Computed values

A neutral Te-site vacancy in SbTe [P-3m1, trigonal] (2d (1/3, 2/3, z) with z = 0.06, Te-rich chemical potentials) was studied in r²SCAN+rVV10, where its unrelaxed formation energy equals 1.71 eV and its change of net moment equals 0.0 μB.
Within r2SCAN, a neutral Cu-site vacancy in Y$_4$RuCu$_3$ [P4/mmm, tetragonal] (Wyckoff site 2h, x = 0.5, y = 0.5, z = 0.25, copper-rich growth) is found to have a unrelaxed formation energy of 0.84 eV and a change of net moment of 0.0 μB.
Within r2SCAN, a neutral Y-site vacancy in YSc$_3$O$_6$ [P2$_1$/m, monoclinic] (yttrium chemical potential at its upper limit) is found to have a unrelaxed formation energy of 15.23 eV.
Within r2SCAN, a neutral P-site vacancy in PdP$_3$ [Im-3, cubic] (phosphorus chemical potential at its upper limit) is found to have a unrelaxed formation energy of 1.78 eV and a change of net moment of 0.0 μB.
A neutral Y-site vacancy in LaYO$_3$ [Ibca, orthorhombic] (8e (0, 0.25, 0.28), Y-rich environment) was studied in r2SCAN, where its unrelaxed formation energy equals 15.65 eV and its change of net moment equals 1 μB.
Within r2SCAN, a neutral As-site vacancy in Cu$_3$(AsO$_4$)$_2$ [P-1, triclinic] (arsenic chemical potential at its upper limit) is found to have a unrelaxed formation energy of 11.12 eV and a change of net moment of 1 μB.
Within r2SCAN, a neutral Bi-site vacancy in Bi$_2$WO$_6$ [Aea2, orthorhombic] (bismuth chemical potential at its upper limit) is found to have a unrelaxed formation energy of 8.94 eV and a change of net moment of 1 μB.
Within r2SCAN, a neutral N vacancy in cubic Hf3N4 [I-43d] (N-rich) is found to have a unrelaxed formation energy of 3.79 eV.
Within r²SCAN+rVV10, a neutral S-site vacancy in 1T-VS$_2$ (sulfur chemical potential at its upper limit) is found to have a unrelaxed formation energy of 2.33 eV and a change of net moment of 2.1 μB.
Within r2SCAN, a neutral Ca-site vacancy in gittinsite (CaZrSi$_2$O$_7$) (calcium chemical potential at its upper limit) is found to have a unrelaxed formation energy of 12.19 eV and a change of net moment of 2 μB.
A neutral Rh-site vacancy in RhPdZnAl [P4mm, tetragonal] (rhodium chemical potential at its upper limit) was studied in r2SCAN, where its unrelaxed formation energy equals 2.18 eV and its change of net moment equals 0.0 μB.
Within r²SCAN+rVV10, a neutral Te-site vacancy in Ta$_2$Te [P4/nmm, tetragonal] (tellurium chemical potential at its upper limit) is found to have a unrelaxed formation energy of 2.10 eV and a change of net moment of 0.0 μB.
A neutral Rb vacancy in RbCaLaBr6 [P-31c] (Rb-rich) was studied in r²SCAN+rVV10, where its unrelaxed formation energy equals 5.81 eV.
A neutral Rh vacancy in Heusler Rh2MnGe [Fm-3m] (Rh-rich) was studied in r2SCAN, where its unrelaxed formation energy equals 1.21 eV and its change of net moment equals -2.7 μB.
A neutral Te-site vacancy in tetradymite-type Bi$_2$TeSe$_2$ (tellurium chemical potential at its upper limit) was studied in r²SCAN+rVV10, where its unrelaxed formation energy equals 2.38 eV and its change of net moment equals 0.0 μB.
A neutral V vacancy in TiV2O7 [Pa-3] (V-rich) was studied in r2SCAN, where its unrelaxed formation energy equals 17.33 eV and its change of net moment equals 1 μB.
Within r2SCAN, a neutral Mn-site vacancy in L12 MnNi$_3$ [Pm-3m, cubic] (manganese chemical potential at its upper limit) is found to have a unrelaxed formation energy of 3.12 eV and a change of net moment of -3.9 μB.
Within r2SCAN, a neutral N-site vacancy in ZrTi$_2$N [Cmmm, orthorhombic] (nitrogen chemical potential at its upper limit) is found to have a unrelaxed formation energy of 4.70 eV and a change of net moment of 0.0 μB.
A neutral Pd-site vacancy in LaPdIn$_4$ [Cmcm, orthorhombic] (palladium chemical potential at its upper limit) was studied in r2SCAN, where its unrelaxed formation energy equals 1.96 eV and its change of net moment equals 0.0 μB.
A neutral Se vacancy in CuGa3P2Se2 [P-4m2] (Se-rich) was studied in r2SCAN, where its unrelaxed formation energy equals 3.85 eV and its change of net moment equals 0.0 μB.
Within r2SCAN, a neutral vanadium-site vacancy in V$_2$CAs MAX phase (vanadium chemical potential at its upper limit) is found to have a unrelaxed formation energy of 3.28 eV and a change of net moment of 0.0 μB.
Within r2SCAN, a neutral N-site vacancy in Ti$_4$ON$_3$ [Pm-3m, cubic] (nitrogen chemical potential at its upper limit) is found to have a unrelaxed formation energy of 3.11 eV and a change of net moment of 0.0 μB.
Within r2SCAN, a neutral Si-site vacancy in Sc$_2$SiS [Cmcm, orthorhombic] (silicon chemical potential at its upper limit) is found to have a unrelaxed formation energy of 2.61 eV and a change of net moment of 0.0 μB.
Within r2SCAN, a neutral Sn-site vacancy in rock-salt SnAs (tin chemical potential at its upper limit) is found to have a unrelaxed formation energy of 1.34 eV.